- CH2OH(a) → CHOH(a) + H(a) on the Rh(100) facet: RPBE//rev-vdW-DF2 (remark: not checked against measurements) ΔE of reaction with adsorbates at infinite separation -0.35 eV